{"compound": "V2Si2O7", "space_group": "P-1", "method": "r²SCAN+U", "ρ [g/cm3]": 3.77, "formation energy with respect to competing phases [meV atom⁻¹]": 44}
{"compound": "Zr3O2", "space_group": "R-3c", "system": "(0001) surface", "method": "r²SCAN", "work function Φ [eV]": 4.10}